First-principles data

transition-state theory on optB88-vdW//r²SCAN+rVV10 gives the reaction Mo(NtBu)2(NMe2)2 → Mo(NtBu)(NMe2)2* + NtBu* (Mo(NtBu)2(NMe2)2 = bis(tert-butylimido)bis(dimethylamido)molybdenum) on clean C54-TiSi2(001) (10 Pa gas pressure, 1.57 nm² cell) (remark: r2SCAN+rVV10 missed its lab check on sticking probabilities; a lower path may exist; includes a rearrangement of the surface; other bonds change too; the adsorbed molecule has a nearly broken bond; the slab has a lower form; with estimated vibrations) a log10[k(250 °C)/s⁻¹] for the adsorbed precursor state reacting of 11.9. RPBE//rev-vdW-DF2 gives the reaction HF* → F* + H* on Ru(0001) precovered with 9.8 F per nm² (1.02 nm² cell) (remark: an adsorbed state may be short-lived; the barrier may be too high, as the path starts above the reactants' lowest state; the layer rearranges into a higher form than its reference, and a lower one may exist) an E_TS − E_IS, with the adsorbed reactant as initial state of 1.65 eV. r²SCAN predicts that an In atom (with a share of the trapped electrons; neighbours O at 2.05, 2.14, 2.15 and 2.37 Å; nearest metal In at 2.82 Å; 5.1 Å from the defect) at interstitial H (charge -1; as a hydroxyl; nearest metals Zn at 2.3 Å, In at 2.4 Å, In at 2.7 Å, In at 2.8 Å and In at 3.0 Å) in a-InGaZnO (In:Ga:Zn = 3:1:2) (remark: a learned potential made the glass; metals trap two of the electrons, and in HSE06 such forms are almost never as stable as charge +1; includes a lasting rearrangement of the glass) has a change in atomic-sphere s occupancy Δn_s (same atom, with the defect minus without) of 0.10. RPBE ΔSCF on r²SCAN+rVV10 geometries gives a Hf atom (bonded to 3 N and 5 C, and to N of the surface) of intact adsorbed HfCp(NMe2)3 on bare, unpassivated (100) TiN (coverage = 0.86/nm2) (remark: not checked against measurements; less sure for a transition metal in a compound) a core-level Hf 4f7/2 binding-energy shift (relative to Hf bonded to 3 N and 5 C in gaseous HfCp(NMe2)3, after adding the adsorbate-free surface's work function) of -1.31 eV. optB88-vdW//r²SCAN+rVV10 predicts that MoO2Br2 adsorbed on a full inhibitor layer of bis(dimethylamino)dimethylsilane (bound by SiMe2(NMe2)2 → SiC6H17N2* + ½ H2; 2.0 per nm²), less one molecule per cell, on clean Mo(110) (supercell area of 1.54 nm²) (remark: not checked against measurements) has a molecular ΔE_ads (negative for binding) of -5.55 eV. HSE gives an O vacancy near the interface of monoclinic HfO2(001) on amorphous SiO2 (0.6 Å into the amorphous SiO2 from interface 2, at a site bonded to 1 Hf + 1 Si) (remark: one site in one model; not converged with the cell's size; this method missed its lab check; includes rebonding) a ΔQ (+2/0) of 14.6 amu^½ Å. r²SCAN-D4//ωB97X-D3(BJ) predicts that the gas-phase oxidative-addition pathway from RhCl(PF3)2 + CH3OH to RhH(CH3O)Cl(PF3)2 (remark: the same calculation in ωB97M-V missed its lab check on transition metals' reaction enthalpies; a species has a lower, rearranged form) has a heat of reaction ΔH at 298 K of -11.2 kJ/mol. r²SCAN with a full core hole predicts that an O atom (neighbours In at 2.09 Å (which has 5 O), In at 2.15 Å (5 O), In at 2.31 Å (5 O), In at 2.51 Å (5 O); 2.47 Å from the defect) at an O vacancy (charge +2; the missing O was bonded to 4 In; nearest metals In at 2.2 Å, In at 2.5 Å, In at 2.6 Å, In at 2.6 Å and In at 3.7 Å) in a-InGaZnO (In:Ga:Zn = 10:1:1) (1 eV line broadening, absolute energy scale set by the measured peak of ZnO) (remark: not checked against measurements; a learned potential made the glass) has a X-ray absorption cross-section σ at O K-edge peak 1 of 4 of 1.14 Mb, a cross section at the 2nd of 4 maxima in the O K-edge NEXAFS of 0.63 Mb, a σ_peak (O K-edge XAS, peak 3 of 4) of 0.65 Mb and an O K-edge XAS intensity at the top of peak 4 of 4 (as a cross section) of 0.51 Mb. rev-vdW-DF2 gives a 3-atom Ir cluster on bare α-MoO3(010) (lowest form found, unreacted with the surface) (remark: the same calculation in r2SCAN+rVV10 missed its lab check; an atom lies within the surface) a single-atom removal energy, referenced to an isolated adatom on the surface of 0.70 eV. CCSD(T)//ωB97X-D3(BJ) gives the gas-phase ion-pair formation e⁻ + AlCl3(NCMe) → AlCl2(NCMe)⁺ + Cl⁻ + e⁻ (NCMe: acetonitrile) (remark: not checked against measurements) a reaction threshold energy from thermochemistry at 0 K of 7.52 eV. r²SCAN ΔSCF on r²SCAN+rVV10 geometries gives a C atom (in C5HF6O2; bonded to O and 2 C; one of 2 alike) of reacted hexafluoroacetylacetone (enol) (split into C5HF6O2 (on Zr) and H (on O)) on clean (-111) face of ZrO2 in the monoclinic phase (coverage = 0.75/nm2) (remark: not checked against measurements; other products may be lower) an initial-state part of the C 1s shift (relative to C bonded to O and 2 C in gaseous Hhfac, 1.31, 1.36 and 1.52 Å from its heavy neighbours) of 0.08 eV. ωB97M-V without VV10//ωB97X-D3(BJ) gives gaseous SnF4(SMe2) (name: (dimethyl sulfide)tetrafluorotin) (remark: not checked against measurements) a mean static electronic polarizability volume α′ of 12.1 Å³.